First-principles data

Compound & Space group & System & observed & Method & Remark & Result \\
\hline
a-Ta$_2$O$_5$ slab with 4.7 surface OH per nm² & - & reaction [C4H9S]* + MoCl5 → Cl* + [C4H9S]MoCl4 at a full inhibitor layer of butanethiol (bound by BuSH + OH* → C4H9S* + H2O; 3.1 per nm²), lateral cell area: 1.27 nm² & - & optB88-vdW//r2SCAN+rVV10 & not checked against measurements; in the adsorbed product the ligand only bridges to the surface; one patch of a glass that a learned potential made; other bonds change too; the slab has a lower form & ΔE$_r$ for forming the adsorbed products from the non-interacting reactants -1.33 eV \\
Pca2_1 HfO$_2$ with 12.5 cat.% Y clustered on adjacent cation sites and compensating V_O on 3.12% of O sites & - & σ = 0, Hf$_{28}$Y$_4$O$_{62}$ supercell & - & r2SCAN+rVV10 & - & ε$_r$^S (static, mean) 24.1; κ along the long axis a (static, fixed strain) 20.3; static dielectric constant along b at fixed strain 23.4; clamped static relative permittivity along the polar axis c 28.6 \\
chromium-doped AlN, rocksalt phase, doping level 50% of cation sites & - & stress-free, Al$_{24}$Cr$_{24}$N$_{48}$ SQS supercell, one configuration & - & r2SCAN+rVV10 & an electronic state is unsure & volume per cation site 17.37 Å3; net spin magnetic moment of the simulation cell, parallel initial spins 72 μ_B \\
reaction HiPr-amd* → iPr-amd* + H* on Al/Co-terminated CoAl(110) & - & HiPr-amd: N,N'-diisopropylacetamidine, iPr-amd: N,N'-diisopropylacetamidinate & - & rev-vdW-DF2 & - & nitrogen-hydrogen distance in the activated complex (bond being broken) 1.35 Å; rigid-slab imaginary frequency at the first-order saddle point, given as a positive number 1020 1/cm; q$_{ads}$(TS), net Bader charge -1.02 e; ΔE$_{ZPE}$‡ for the forward reaction -0.16 eV \\
Si$_2$N$_2$O (amorphous) & - & reaction Si-N + H2O → Si-OH + H-N of one molecule with one Si-N bond, one bond chosen for a low-lying TS, d(Si–N) = 1.79 Å, ∠Si–N–Si = 93° and 156° from this bond, 4 N on the attacked Si, 3 Si on the leaving N & - & r2SCAN on r2SCAN+rVV10 geometries & not checked against measurements; a learned potential made the glass & reactant complex energy with respect to the isolated molecule and the empty glass -0.22 eV \\
amorphous Ga-Zn oxide (Ga:Zn = 1:1) & - & O atom (bonded to 2 Ga and 1 Zn at 1.83 to 1.98 Å) (the higher in coupling of 2 such), defect-free, quenched sample 1 & - & r2SCAN with semicore states & such values missed their lab check; a learned potential made the glass & ¹⁷O QCC (C_Q) 5.77 MHz \\
the gas-phase ion-pair formation e⁻ + GeCl2(OH) → GeCl(OH)⁺ + Cl⁻ + e⁻ & - & - & - & PBE0-D3(BJ)//ωB97X-D3(BJ) & not checked against measurements & thermochemical threshold E$_{th}$(0 K) 8.29 eV \\
Σ59 (7-13)[11-2] symmetric tilt grain boundary in rock-salt TiN & - & - & - & r2SCAN + Landauer transport & this method missed its lab check on pure metals' clean boundaries; may not be converged & specific resistance 1.37 fΩ m²; mean electron reflectance 62.6 %; Landauer–Büttiker conductance per unit area 0.4570 ×10¹⁵ S/m² \\
amorphous In-Ga-Zn-O (In:Ga:Zn = 2:3:1) & - & O atom (bonded to 1 In and 2 Ga; 3.50 Å from the defect) at interstitial H (charge -1; as a hydroxyl; nearest metals Ga at 2.3 Å, Ga at 2.4 Å, Ga at 2.5 Å, In at 2.5 Å and In at 2.8 Å) & - & r²SCAN & not checked against measurements; a learned potential made the glass; it may ionize in a larger cell; metals trap two of the electrons, and in HSE06 such forms are almost never as stable as charge +1; without the cell's charged background, about 0.2 eV higher per unit of positive charge; with the core hole its sign may differ & ΔE$_B$(O 1s, initial state) with respect to the pristine-film O average -0.32 eV; initial-state O 1s core-level shift (CLS) from the same atom's binding energy in the pristine structure -0.13 eV \\
gas-phase dissociative electron attachment e⁻ + SeMe(SH) → Se(SH)⁻ + CH3 & - & - & - & ωB97M-V//ωB97X-D3(BJ) & not checked against measurements & thermochemical threshold E$_{th}$(0 K) 0.46 eV \\
Pt substituted at the W position in non-crystalline WN & - & sample mean, one value per site & - & r²SCAN & a learned potential made the glass & Bader charge on the Pt atom -0.08 e; volume of the Bader basin of Pt 17.6 Å3; local magnetic moment of Pt 0.0 μ_B; NN distance around Pt 2.07 Å \\
the reaction CH2* → CH* + H* on Rh(111) & - & - & - & harmonic transition-state theory on r2SCAN+rVV10//rev-vdW-DF2 & the same calculation in rev-vdW-DF2 missed its lab check on barriers; the slab's lower magnetic state isn't used & log10 of the forward rate constant in s⁻¹ at 200 °C 13.0; log10 of the forward rate constant in s⁻¹ at 300 °C 13.1; log10 of the forward rate constant in s⁻¹ at 400 °C 13.1; log10 of the reverse rate constant in s⁻¹ at 300 °C, per site at unit coverages 7.1 \\
amorphous InGaZnO4 (cooled at 3 K/ps) & - & O atom (bonded to 1 Ga and 3 Zn; 3.99 Å from the defect) at an O vacancy holding two H (charge +2; as one H on metal and a hydroxyl; the missing O was bonded to 2 In, 1 Ga and 1 Zn; nearest metals Ga at 1.9 Å, Zn at 2.1 Å, In at 2.3 Å, In at 2.5 Å and Zn at 3.3 Å) & - & LAK on r2SCAN geometries & such values missed their lab check; a learned potential made the glass & ¹⁷O QCC (C_Q) 2.15 MHz \\
clean Si(001)-(2×1) apart from the reaction site & - & reaction SiH2* → SiH* + H* (decomposition of an adsorbed fragment; the group's H moves to a surface Si atom that is two bonds from its site) bridging the two atoms of one dimer (Si and Ge), 2.36 nm² slab cell & - & rev-vdW-DF2//r2SCAN+rVV10 & not checked against measurements; the path was followed in a higher electronic state & energy change of the reaction 0.10 eV \\
amorphous In-Ga-Zn-O (In:Ga:Zn = 2:1:1) & - & O atom (of a hydroxyl; neighbours In at 2.16 Å (which has 5 O), In at 2.22 Å (6 O); H at 0.980 Å; 0.98 Å from the defect) at interstitial H (charge +1; as a hydroxyl; nearest metals Zn at 2.5 Å, In at 2.6 Å, In at 2.7 Å, In at 2.9 Å and In at 3.2 Å) & - & r²SCAN & not checked against measurements; a learned potential made the glass; without the cell's charged background, about 0.2 eV higher per unit of positive charge; with the core hole its sign may differ & ΔE$_B$(O 1s, initial state) with respect to the pristine-film O average 1.10 eV; initial-state O 1s core-level shift (CLS) from the same atom's binding energy in the pristine structure 1.31 eV \\
m-hafnium dioxide & - & Ru replacing Hf, charge +1, spin 3/2, about C1 symmetry, nucleus: O with 1 Ru at 1.93 Å and 2 Hf at 2.11 Å, 1.93 Å from the atom with the most spin & - & r2SCAN on HSE06 geometries & in a test radical the isotropic part was over 25% off the all-electron value & isotropic hyperfine parameter a for ¹⁷O -5.72 MHz; uniaxial hyperfine constant b of the oxygen-17 nucleus (A∥ = a + 2b) -4.63 MHz \\
gaseous GeMe(SiH3) & - & name: methyl(silyl)germanium & - & ωB97X-D3(BJ) & - & internuclear separation R(Ge–C) 1.992 Å; internuclear separation R(Ge–Si) 2.434 Å; C–Ge–Si interatomic angle 92 deg \\
clean Si(001)-2×1 at an in-plane strain of −1.5% & - & reaction Bi (second layer) + Si (top layer) → Bi (top layer) + Si (second layer) (direct exchange between the top two layers; the two bonded atoms swap places directly, with no adatom or vacancy to help), 2.29 nm² slab cell & - & RPBE//r2SCAN+rVV10 & not checked against measurements & forward barrier from an intermediate state 0.42 eV; reverse barrier 1.73 eV \\
α-cristobalite SiO2(101) with 4.9 single silanols per nm² & - & reaction O-TaCl4* + BH3 → O-TaHCl3* + BH2Cl (ligand swap with a co-reactant; following O-H* + TaCl5 → O-TaCl4* + HCl; the grafted Ta is bonded to one O and one OH of the surface), 1.63 nm² cell & - & r2SCAN+rVV10 & the saddle may be that of another motion & transition-state interatomic distance of the Ta–H bond made in the reaction 1.75 Å; transition-state interatomic distance of the B–Cl bond made in the reaction 1.75 Å; TS bond length of the H–B bond that is cleaved 2.41 Å; TS bond length of the Ta–Cl bond that is cleaved 3.50 Å; lower bound on ν$_{imag}$ at the transition state 116 1/cm \\
monoclinic (P21/c) Hf0.5Zr0.5O2 with Ge on 6.25% of the cation sites & - & clamped to the polar phase's (001) plane at +2% biaxial strain, in its own lowest orientation, one quasi-random Hf15Zr15Ge2O64 cell & - & HSE06 on r2SCAN+rVV10 geometries & not checked against measurements & highest occupied state relative to that of the polar Pca2_1 film (anion alignment) 0.05 eV; lowest unoccupied level relative to that of the polar Pca21 film, aligned at the anions -0.26 eV \\
gallium(III) nitride & - & missing N atom neighboring an interstitial H atom, charge +1, spin 1/2, about Cs symmetry, nucleus: N with 4 Ga at 1.90 to 1.96 Å, 3.89 Å from the atom with the most spin, mean of 2 alike & - & HSE06 & this charge is never the stable one & net p-electron spin within the atom's projector augmented-wave sphere 0.004 electrons \\
Nb(110) with 3.3 F/nm² on the terrace & - & etch step *NbF2 + *F → NbF3(g) (the Nb is an adatom, and takes F from the terrace), lateral cell area of 1.23 nm² & - & transition-state theory on r2SCAN+rVV10 & not checked against measurements; the products lie above the transition state & log10 k for crossing the barrier at 25 °C (k in s⁻¹) 0.7; log10 k for crossing the barrier at 250 °C (k in s⁻¹) 6.0; log10 k for crossing the barrier at 600 °C (k in s⁻¹) 8.8 \\
formation of Si(OH)$_4$ and Ga(OH)$_3$(H$_2$O) from H$_2$O and Si(OH)$_3$(OGa(OH)$_2$(H$_2$O)) in an aqueous medium & - & undissociated solutes at 1 mol L⁻¹ in pure water, no explicit solvent molecules & - & ωB97M-V/SMD//B3LYP-D4 & checked against only a few measurements & G(products) − G(reactants) at 25 °C 10.3 kJ/mol; change in electronic energy on reaction 36.3 kJ/mol \\
gas-phase reaction Mo(OEt)6 + H2O → Mo(OH)(OEt)5 + EtOH & - & - & - & PBE0-D3(BJ) & not checked against measurements; the barrier from the reactants' complex may be much higher & enthalpy of activation at 298 K (one step, relative to separated reactants) 60.8 kJ/mol; ΔS‡ (298 K, 1 bar), one step, relative to separated reactants -174 J/(mol K) \\
(112) copper surface & Fm$\bar{3}$m, #225 & unreconstructed (111) vicinal & work function 4.53 eV (fcc, (112) face) & PBEsol & not checked against measurements & workfunction 4.64 eV \\
gaseous NbO(OH) & - & name: hydroxooxoniobium & - & CCSD(T)//ωB97X-D3(BJ) & not checked against measurements; a ground state's spin is unsure & adiabatic EA 1.13 eV; vertical detachment energy (VDE) of the anion 1.29 eV \\
regular Si-O bond near the interface of HfO2/SiO2 on Si(001) & - & 1.7 Å into the amorphous SiO2 from interface 1, the upper (001) face of Si against SiO2, total charge 0, reaction: among the atoms of Si-O + H2, a step that breaks Hf-H and H-H and forms O-H and Si-H & - & r2SCAN+rVV10 + transition-state theory with a kT/h prefactor & one path at one site in one model; a more direct path may be much lower; not checked against measurements & log10 of the ZPE-corrected forward rate constant in s⁻¹ at 125 °C -25.1; log10 of the ZPE-corrected forward rate constant in s⁻¹ at 400 °C -9.4; log10(k$_{rev}$/s⁻¹) with zero-point energy correction at 125 °C 2.3; log10(k$_{rev}$/s⁻¹) with zero-point energy correction at 400 °C 6.9 \\
bare α-Al2O3(0001) & - & reaction Hf(NEtMe)4 → Hf(NEtMe)3* + NEtMe* (dissociative adsorption), 1.37 nm² cell & - & HSE06-D3(BJ)//r2SCAN+rVV10 & r2SCAN+rVV10 missed its lab check on barriers; the saddle may be that of another motion & surface reaction barrier from the adsorbed reactant, E$_{act}$ 0.61 eV; apparent activation energy (TS relative to the separated reactants) -6.02 eV; reverse barrier 0.07 eV \\
diamond cubic Si & Fd-3m & Ge on Si's site next to interstitial N, charge 0, spin 1/2, about Cs symmetry, nucleus: Si with 1 N at 1.73 Å and 3 Si at 2.29 to 2.66 Å, with the most spin & - & HSE06 & the isotropic part lacks core polarization & isotropic part of the ²⁹Si hyperfine tensor -170 MHz; ²⁹Si dipolar hyperfine coupling T (A∥ = a$_{iso}$ + 2T) -49.7 MHz \\
gas-phase EI fragmentation pathway Rh(C$_2$H$_4$)$_2$ + e⁻ → [Rh(C$_2$H$_4$)]⁺ + C$_2$H$_4$ + 2e⁻ & - & - & - & CCSD(T)//ωB97X-D3(BJ) & not checked against measurements & thermochemical threshold E$_{th}$(0 K) 8.64 eV \\
two-atom system of uncharged He and Mo in free space & - & lowest-lying state found, unrestricted orbitals & - & scalar-relativistic PBE0 & unlike r2SCAN's & number of spin-up minus spin-down electrons with the atoms 1.4 Å apart 4 \\
reaction Si(CH3)2(N(C(CH3)(NCH3))(CH3))* → Si(CH3)(N(C(CH3)(NCH3))(CH3))* + CH3* on Ir(111) & - & - & - & rev-vdW-DF2 & not checked against measurements & ΔE of reaction with adsorbates at infinite separation -0.45 eV \\